First-principles data

formula & symmetry & system & theory & result \\
\hline
RbNa$_{5}$S$_{6}$ & Amm2, no. 38 & +1.5% isotropic strain within the (010) plane & SCAN & theoretical energy gap 1.16 eV \\
LiBaNiF6 & P-31c & - & PBE+U & lattice parameter a 5.301 angstrom; unit cell dimension c 11.08 angstrom \\
MnFeCo$_{3}$Ni$_{3}$ & P-4m2, no. 115 & +1.2% isotropic strain within the (001) plane & MEAM (force field) & E$_{strain}$ 2.459 meV per atom; average in-plane stress (tensile positive) 2.847 GPa \\
TiVGe$_{2}$Si$_{2}$ & F222, no. 22 & - & PBE & lattice parameter a 4.828 angstrom; unit cell dimension b 8.345 angstrom; unit cell dimension c 8.600 angstrom; ρ$_{calc}$ 5.756 g/cm^3; ⟨d$_{NN}$⟩ 2.556 angstrom; d$_{min}$(Si–first shell) 2.549 angstrom \\